GdFe$_2$B$_2$ (101) surface (space group I4/mmm), 6.7 Å thin film by HSEsol -> density of states within about 0.2 eV of the Fermi level 0.165 states/eV per atom, spin polarisation near the Fermi level 87.26 %, largest spin moment on one atom 6.950 μB
Ca2LaCu4Ga2 (space group C2/m) by DFT-HSE06 -> density of states within about 0.2 eV of the Fermi level 0.440 states/eV per atom
CoPd$_3$ (11$\bar{2}$0) surface (space group R$\bar{3}$m), 4.0 Å thin film by DFT-PBEsol -> density of states within about 0.2 eV of the Fermi level 1.518 states/eV per atom, spin polarisation near the Fermi level -64.41 %, largest spin moment on one atom 2.121 μB
Mg$_3$Zn$_2$In, (110) slab, thickness ≈ 9 Å, indices referred to the ordered cell by SG4 (remark: doubtful) -> density of states within about 0.2 eV of the Fermi level 0.478 states/eV per atom
ScNbB$_3$ (space group Cmcm) by DFT-HSE06 -> density of states within about 0.2 eV of the Fermi level 0.239 states/eV per atom
Sc5Ag4Zn (space group P4/mmm), (110) surface, 7.2 Å film by DFT-HSE06 -> density of states within about 0.2 eV of the Fermi level 0.760 states/eV per atom
Ca$_4$Pd$_2$Au (space group R$\bar{3}$m) by DFT-r2SCAN -> density of states within about 0.2 eV of the Fermi level 0.421 states/eV per atom
RuRh2Pt (space group I-4m2) by HSE03 -> density of states within about 0.2 eV of the Fermi level 0.970 states/eV per atom, mean Fermi velocity 5.361 10⁵ m/s
RhPdBi$_4$ (101) surface (space group P4/mmm), 15.4 Å thin film by DFT-r2SCAN -> density of states within about 0.2 eV of the Fermi level 0.566 states/eV per atom
Zr4NO (space group I41md), (110) surface, 10.7 Å film by DFT-PBEsol -> density of states within about 0.2 eV of the Fermi level 1.016 states/eV per atom
Pd$_3$CuZn (001) surface (space group Cmcm), 8.1 Å thin film by HSE12s -> density of states within about 0.2 eV of the Fermi level 0.213 states/eV per atom
BaPtZn (11$\bar{2}$0) surface (space group P6$_3$/mmc), 6.6 Å thin film by DFT-HSE06 -> density of states within about 0.2 eV of the Fermi level 0.392 states/eV per atom
HfNb$_2$Ge, (001) slab, roughly 8 angstroms thick, using the ordered phase's crystallographic axes, outermost niobium atoms replaced by vanadium by DFT-HSE06 -> density of states within about 0.2 eV of the Fermi level 0.631 states/eV per atom
Sc4AgZn (space group P4/mmm), (110) surface, 6.9 Å film by mBEEF -> density of states within about 0.2 eV of the Fermi level 1.313 states/eV per atom
AuAg$_8$ (110) surface (space group I4/mmm), 12.2 Å thin film by v2-sregTM -> density of states within about 0.2 eV of the Fermi level 0.306 states/eV per atom
Ge$_2$SnTe$_4$ (110) surface (space group C2/m), 3.9 Å thin film by DFT-PBEsol (remark: doubtful) -> density of states within about 0.2 eV of the Fermi level 0.494 states/eV per atom
Y$_8$Al (space group I4/mmm) by DFT (LDA) -> density of states within about 0.2 eV of the Fermi level 1.633 states/eV per atom
BaSrMgIn (110) surface (space group F$\bar{4}$3m), 5.8 Å thin film by EV93 -> density of states within about 0.2 eV of the Fermi level 0.952 states/eV per atom
TiMnIrZn (110) surface (space group F$\bar{4}$3m), 6.3 Å thin film by mBEEF (remark: doubtful) -> density of states within about 0.2 eV of the Fermi level 0.650 states/eV per atom, spin polarisation near the Fermi level -22.75 %, largest spin moment on one atom 4.081 μB
SrGaSi (space group P-6m2), (11-20) surface, 4.2 Å film by r2SCAN+rVV10 (remark: doubtful) -> density of states within about 0.2 eV of the Fermi level 0.857 states/eV per atom
Ti$_2$CuH$_2$ (100) surface (space group I4/mmm), 7.8 Å thin film by r2SCAN+rVV10 -> density of states within about 0.2 eV of the Fermi level 0.610 states/eV per atom
Ba$_2$Sr$_7$ (10$\bar{1}$1) surface (space group P$\bar{3}$m1), 10.5 Å thin film by DFT-PBEsol -> density of states within about 0.2 eV of the Fermi level 1.458 states/eV per atom
SrNiCu2 (space group R-3m), (11-20) surface, 4.1 Å film by DFT-HSE06 -> density of states within about 0.2 eV of the Fermi level 0.413 states/eV per atom
Ti3Al (space group Pmmn), (100) surface, 9.2 Å film by DFT (LDA) -> density of states within about 0.2 eV of the Fermi level 1.317 states/eV per atom
InSn (space group I4$_1$/amd) by DFT-HSE06 (remark: doubtful) -> density of states within about 0.2 eV of the Fermi level 0.423 states/eV per atom
Ti2Al (space group P63/mmc), (10-10) surface, 11.7 Å film by DFT-HSE06 -> density of states within about 0.2 eV of the Fermi level 0.641 states/eV per atom
Mg$_4$ZnGa (110) surface (space group P4/mmm), 9.2 Å thin film by r2SCAN+rVV10 (remark: doubtful) -> density of states within about 0.2 eV of the Fermi level 0.313 states/eV per atom
Fe4Al3, (001) film, about 10 Å thick ({100} on the underlying cubic axes) by WC -> density of states within about 0.2 eV of the Fermi level 0.737 states/eV per atom, spin polarisation near the Fermi level -25.25 %, largest spin moment on one atom 2.022 μB
CrMoAs2 (space group Pmc21), (110) surface, 11.6 Å film by DFT-PBEsol -> density of states within about 0.2 eV of the Fermi level 0.775 states/eV per atom, spin polarisation near the Fermi level 10.15 %, largest spin moment on one atom 1.729 μB
LaSc$_2$Ni (110) surface (space group P4/mmm), 11.4 Å thin film by DFT-r2SCAN -> density of states within about 0.2 eV of the Fermi level 1.247 states/eV per atom
Ti$_2$MoFe (110) surface (space group P4/mmm), 4.3 Å thin film by DFT-HSE06 -> density of states within about 0.2 eV of the Fermi level 0.860 states/eV per atom
La$_2$Pd$_3$Zn$_6$ (10$\bar{1}$0) surface (space group P$\bar{6}$2m), 19.8 Å thin film by DFT-PBEsol -> density of states within about 0.2 eV of the Fermi level 0.501 states/eV per atom